DFT results

* pristine TiN(100), reaction Ru(dmbd)(CO)3 → Ru(dmbd)(CO)2* + CO* (Ru(dmbd)(CO)3 = tricarbonyl(2,3-dimethylbutadiene)ruthenium) at a full inhibitor layer of butylphosphonic acid (bound by BuPO3H2 → PC4H10O3* + ½ H2; 5.6 per nm²), less one molecule per cell,, 1.78 nm² slab cell, gas phase at 10 Pa: transition-state theory on r2SCAN+rVV10 (remark: not checked against measurements; from a constrained structure, not a true saddle; with estimated vibrations) log10 of the probability of reaction per gas-surface collision at 250 °C -44.9
* an isolated pair of neutral V and Xe atoms, lowest electronic state found, relative to the separate atoms: scalar-relativistic LDA (remark: not checked against measurements) interatomic potential at 2.2 Å 0.844 eV, interatomic potential at 2.4 Å 0.041 eV, interatomic potential at 2.6 Å -0.227 eV, interatomic potential at 2.8 Å -0.277 eV, interatomic potential at 3 Å -0.253 eV
* aqueous-phase rupture of the Si–O linkage by the OH⁻ ion in a silylated oxide or low-permittivity film modeled as the cluster SiF3-OSi(CH3)3, 3 added explicit waters, c(etchant) = 1 mol/L, along the associative path: ωB97M-V/C-PCM//B3LYP-D4 (remark: this method missed its lab check) largest free energy barrier at 25 °C measured from the reactants or any preceding minimum 70.3 kJ mol⁻¹, log10 of the reaction rate per bond in 1/s from the Eyring equation at 25 °C with 1 M etchant 0.5
* Mg in place of one Al atom 4.7 Å below the Al(111) surface: r2SCAN+rVV10 on rescaled rev-vdW-DF2 geometries (remark: the same calculation in rev-vdW-DF2 missed its lab check on pure metals) ΔE_sub (Mg from Mg(s), Al to Al(s)) 0.19 eV
* alpha-quartz silicon(IV) oxide, Ga on the Si site paired with H at an interstitial site, charge -1, spin 1/2, about C1 symmetry, nucleus: O with 1 Si at 1.57 Å and 1 Ga at 1.82 Å, 1.82 Å from the atom with the most spin: PBEsol on HSE06 geometries (remark: this charge is never the stable one) isotropic part of the ¹⁷O hyperfine tensor -94.3 MHz, b(¹⁷O) in A∥ = a + 2b -10.5 MHz, oxygen-17 quadrupole coupling constant (QCC) -4.70 MHz, Voronoi spin population of the atom 0.077 electrons
* CO2 adsorbed on 4H-SiC(0001), with one H on each top Si atom, coverage 1.02 per nm², intact: rev-vdW-DF2//r2SCAN+rVV10 (remark: not checked against measurements) energy of adsorption, negative when adsorption is favorable -0.12 eV
* F_O in amorphous In-Ga oxide (In:Ga = 1:2), site: O, original coordination: 2 Ga (1.89, 2.10 Å) + 2 In (2.21, 2.24 Å), Fermi level: CBM, reference states: ½F2 and ½O2: HISS (remark: a learned potential made the glass; not checked against measurements; one site in one model) charged-state formation energy (q = +1) -0.73 eV
* unimolecular decomposition MoCl2Br3⁻ → Cl⁻ + MoClBr3 in vacuum: ωB97M-V//ωB97X-D3(BJ) (remark: not checked against measurements) E_diss at 0 K 2.54 eV
* reaction Rh(acac)* + O* → Rh(CH3C(O)CHC(CH2)O)* + OH* on Rh(211), acac: acetylacetonate: r2SCAN+rVV10//rev-vdW-DF2 (remark: the same calculation in rev-vdW-DF2 missed its lab check; the slab's lower magnetic state isn't used) reaction barrier referenced to the separately adsorbed reactants 1.02 eV
* added Y atom in a-SiCN:H (H content 39 at.%), in the 0 charge state, mean over the most stable site of each cell: r2SCAN meta-GGA (remark: not checked against measurements; the glass is a bond-switching model; the glass settled further in some cells) solution energy with bulk yttrium as the reference state -0.08 eV, solution energy relative to an isolated Y atom -4.20 eV
* the reaction Ru(C6H6)(chd)* + O* → Ru(cyclo[CH2CHCHCHCHCH])(C6H6)* + OH* on Ru(0001), chd: 1,3-cyclohexadiene: rev-vdW-DF2 (remark: this method puts whole depositions too far uphill) energy of reaction with all species adsorbed separately -1.81 eV
* gaseous SiOI2⁻, doublet, anion of: diiodooxosilicon: ωB97X-D3(BJ) vibrational wavenumber in the harmonic approximation (mode 1 out of 6, lowest first) 67 cm^-1, vibrational wavenumber in the harmonic approximation (mode 2 out of 6, lowest first) 162 cm^-1, vibrational wavenumber in the harmonic approximation (mode 3 out of 6, lowest first) 192 cm^-1, vibrational wavenumber in the harmonic approximation (mode 4 out of 6, lowest first) 308 cm^-1, vibrational wavenumber in the harmonic approximation (mode 5 out of 6, lowest first) 344 cm^-1, vibrational wavenumber in the harmonic approximation (mode 6 out of 6, lowest first) 1155 cm^-1
* HfCl⁺ + H + 2e⁻ channel in electron ionization of gaseous HfHCl: PBE0-D3(BJ)//ωB97X-D3(BJ) (remark: not checked against measurements) minimum energy thermochemically required for the reaction at 0 K 9.78 eV
* low-density amorphous structure of InGaZnO4 at 5.53 grams per cubic centimetre, Ga atom (neighbours O at 1.82, 1.83 and 1.85 Å; H at 1.63 Å; nearest metal Zn at 3.10 Å; 1.63 Å from the defect) at an O vacancy holding one H (charge +1; as H on metal; the missing O was bonded to 1 Ga and 2 Zn; nearest metals Zn at 2.1 Å, Ga at 2.2 Å, Zn at 2.5 Å, Zn at 3.3 Å and Ga at 3.8 Å): HSE06 ΔSCF on r2SCAN geometries (remark: not checked against measurements; a learned potential made the glass; includes a lasting rearrangement of the glass; without the cell's charged background, about 0.2 eV higher per unit of positive charge) Ga 2p XPS binding energy shift vs. the mean over Ga atoms in the defect-free film -0.35 eV
* inward transport of atomic carbon at the IrSi (011) facet terminated by silicon, axes b < a < c, 1.3 C atoms/nm², from its most stable site on the surface to that up to 2.15 Å deep: BEEF-vdW + harmonic transition-state theory on rescaled rev-vdW-DF2 geometries and vibrations (remark: not checked against measurements) log₁₀ k (T = 200 °C, k in s⁻¹) -3.8, log₁₀ k (T = 300 °C, k in s⁻¹) -0.8, log₁₀ k (T = 400 °C, k in s⁻¹) 1.2
* gold adatom on tungsten (110), not reacted with the substrate: r2SCAN+rVV10 (remark: this method missed its lab check) binding energy relative to the free atom (positive = bound) 4.21 eV
* the reaction Co(CO)3(NO)* + O* → Co(CO)2(NO)* + CO2* on Co(0001): rev-vdW-DF2 (remark: this method missed its lab check; a ligand is bound by another atom than usual; only an estimate, as no saddle converged) reaction barrier referenced to the separately adsorbed reactants 1.63 eV
* α-Al2O3 (space group R-3c), C on Al's site next to F on O's site, charge +2, atom: F with 3 Al at 1.85 to 2.13 Å, part of the defect: HSE06 ΔSCF on r2SCAN geometries (remark: such values missed their lab check, which had only other elements) F 1s core-level binding energy shift relative to substitutional F on the O site in charge state +1 -0.08 eV
* second transition state in the aqueous cleavage of the Ga-P bond of Ga(OH)2(H2O)-PH2 (a cluster model of GaP) by acid hydrolysis with H3O⁺, 3 further explicit waters, etchant at 1 mol/L, hydrolysis; at this point: Ga-P breaks: B3LYP-D4/C-PCM distance between the central Ga and the leaving P 3.324 Å, magnitude of the unstable-mode frequency 54 cm^-1
* β-Si3N4 (space group P63/m), Se on N's site, 2c (on the threefold axis) N site, charge +1, no free-carrier scattering, 1e20 defects/cm³: r2SCAN + T-matrix and Boltzmann transport (remark: this method missed its lab check on dopants that give free carriers; the defect's scattering is probably a little low; this method makes the pure crystal's conductivity far too high) 300 K lattice thermal conductivity k⊥c 63.6 W m⁻¹ K⁻¹, κph(300 K) along c 132 W m⁻¹ K⁻¹
* Ti(NMe2)4 adsorbed on Si(100)-(2×1), with one Cl on each dimer atom, non-dissociative adsorption, θ = 0.85 nm⁻²: HSE06-D3//r2SCAN+rVV10 (remark: not checked against measurements; the gap nearly closes, so it's sensitive to the cell and method) energy of adsorption, negative when adsorption is favorable -0.64 eV
* gas-phase reaction SiH2F2 → SiHF + HF: transition-state theory on ωB97M-V//PBE0-D3(BJ) with Lindemann falloff (remark: this method missed its lab check on main-group rates) base-10 logarithm of the reaction rate constant in s⁻¹ at 300 °C in N2 at 100 Pa -19.5
* free-standing rhombohedral (R3) HfO2(111) slab with 2 cation layers, surfaces labeled by the direction of P in the as-cut film, nothing adsorbed, axes of the 5.1 × 5.1 × 5.1 Å cell: HSE06 on r2SCAN+rVV10 geometries (remark: not checked against measurements; the film left that phase as it relaxed, and what it became depends on the search) surface excess energy per unit area relative to the parent crystal, averaged over both sides 0.994 J/m2, E − E(bulk monoclinic P21/c) 894.4 meV per cation, vacuum level difference between the polar faces (positive minus negative) 0.00 eV
* asymmetric 35.4° grain boundary (1 -4 1)/(-11 -4 5) (Σ27) in fcc Au: r2SCAN meta-GGA circumradius of the largest empty Delaunay sphere through the nuclei 2.35 Å